Computed values

Compound & Space group & System & Theory & Typical P–P NN distance [Å] & Typical nearest-neighbor distance from P to Sc [Å] & Typical nearest-neighbor distance from P to Al [Å] & Typical Sc–Sc NN distance [Å] & Typical nearest-neighbor distance from Sc to Al [Å] & Typical Al–Al NN distance [Å] \\
\hline
cubic scandium trialuminide & Pm3̄m & randomly distributed P_Al substitutional defects, 12.0 per 100 lattice sites, or 16% of the Al sites & GGA-PBEsol & 3.29 & 2.71 & 2.62 & 3.84 & 2.81 & 2.80 \\